Calculated properties

tetragonal BaRhIrSn2 [No. 119], (1 0 0)-oriented surface, 8.9 Å slab by DFT-LDA (remark: doubtful: it includes the strain energy of another functional's geometry) => E_surf 1.12 J/m^2
cubic HfSeTe [No. 216], (0 0 1)-oriented surface, 10.9 Å slab by DFT (r2SCAN) => E_surf 0.41 J/m^2
tetragonal SrAg2GeSi [No. 107], (1 0 0)-oriented surface, 6.6 Å slab by DFT (r2SCAN) => E_surf 1.01 J/m^2
tetragonal BaCaZn [No. 123], (1 1 0)-oriented surface, 5.5 Å slab by DFT (PBEsol) => E_surf 0.47 J/m^2
tetragonal PdPtGe [No. 119], (1 0 0)-oriented surface, 6.0 Å slab by PET-MAD-S 1.6 (machine-learned potential) => E_surf 1.35 J/m^2
monoclinic Sr2ScZrO6 [No. 14], (0 1 0)-oriented surface, 5.8 Å slab by hybrid DFT (HSE06) (remark: doubtful: it includes the strain energy of another functional's geometry) => E_surf 1.03 J/m^2
orthorhombic Ta8Pt [No. 69], (0 0 1)-oriented surface, 13.6 Å slab by EAM (force field) => E_surf 2.05 J/m^2
cubic Cs2NaAlF6, (1 1 0)-oriented surface, 9.1 Å slab by r2SCAN+D3(BJ)+SOC (remark: doubtful: it includes the strain energy of another functional's geometry) => E_surf 0.52 J/m^2